Q: What does r²SCAN give for Zr2Mo in C2/m?
A: The shortest Zr–Mo bond length is 2.78 Å.

Q: What does r2SCAN+rVV10 give for C15H13ClN2O3 in P-1?
A: The shortest H–Cl bond length is 2.10 Å.

Q: What does r2SCAN+rVV10 give for C8H7NO3S in P21/m?
A: The shortest C–H bond length is 1.08 Å, the shortest C–O bond length is 1.21 Å, the nearest-neighbour C–C distance is 1.38 Å, the shortest C–N bond length is 1.38 Å and the shortest O–S bond length is 1.44 Å.

Q: What does r²SCAN give for Mn5NiPd6 in Immm?
A: The shortest Mn–Pd bond length is 2.65 Å and the shortest Ni–Pd bond length is 2.70 Å.

Q: What does r²SCAN give for Hf4Co2Ga5 in P2/m?
A: The shortest Co–Ga bond length is 2.54 Å, the shortest Hf–Co bond length is 2.56 Å and the nearest-neighbour Ga–Ga distance is 2.64 Å.

Q: What does r2SCAN+rVV10 give for KNaTaCl6 in P-31c?
A: The shortest Ta–Cl bond length is 2.42 Å, the shortest Na–Cl bond length is 2.76 Å and the shortest K–Cl bond length is 3.07 Å.

Q: What does r2SCAN+rVV10 give for (N2H5)4(P4O12) in P-1?
A: The shortest N–H bond length is 1.02 Å and the shortest P–O bond length is 1.48 Å.

Task: estimate the r2SCAN+rVV10 result for Ca2LaSe3 in Immm.
Answer: shortest Ca–Se bond length 2.93 Å and shortest La–Se bond length 2.99 Å

Q: What does r²SCAN give for Ni3GeS4 in C2?
A: The shortest Ni–S bond length is 2.19 Å and the shortest Ge–S bond length is 2.27 Å.

Q: What does r²SCAN give for Y6In2ON in Fm-3m?
A: The shortest Y–N bond length is 2.37 Å, the shortest Y–O bond length is 2.42 Å and the shortest Y–In bond length is 3.39 Å.

Q: What does r2SCAN+U give for BaCu(SeO3)2 in Pmn21?
A: The shortest Se–O bond length is 1.67 Å, the shortest Cu–O bond length is 1.94 Å and the shortest Ba–O bond length is 2.77 Å.

Task: estimate the r2SCAN+rVV10 result for CsSrBr3 (cesium strontium bromide) in Pnma.
Answer: shortest Sr–Br bond length 3.00 Å and shortest Cs–Br bond length 3.62 Å

Task: estimate the r²SCAN result for LiEu3(SO4)4 in Pm.
Answer: shortest S–O bond length 1.45 Å, shortest Li–O bond length 2.02 Å and shortest Eu–O bond length 2.40 Å

Q: What does r²SCAN give for YPd2Sn in P63/mmc?
A: The shortest Pd–Sn bond length is 2.74 Å and the shortest Y–Pd bond length is 3.00 Å.

Task: estimate the r²SCAN result for LiBaRu2O8 in C2/m.
Answer: shortest Ru–O bond length 1.71 Å, shortest Li–O bond length 2.02 Å and shortest Ba–O bond length 2.70 Å

Task: estimate the r²SCAN result for NbFe4Si2 in P42/mnm.
Answer: shortest Fe–Si bond length 2.34 Å and shortest Nb–Si bond length 2.79 Å